Calculated properties

At the rev-vdW-DF2 level, the band of the rock of SiH2 bonded to C and Ge (mixed with the rock of CH3 bonded to Si; one mode per cell) at the reacting site after the step SiH3CH3(g) → SiH2CH3* + H* (at the two atoms of one dimer (bare Si and bare Ge)) on clean, 2×1-reconstructed (001) face of silicon (simulation cell of 2.4 nm²) (remark: the product may have lower forms) shows a harmonic frequency of 427 cm^-1.
At the RPBE at r²SCAN's lattice level, an interstitial boron atom (B_{i}) in alpha-quartz O2Si (#154) (charge +3, C2 symmetry, local vibrational mode: the highest of 4, in a phonon gap) (remark: its lab check passed, but had no case like this) shows a harmonic vibrational frequency of 947 cm^-1.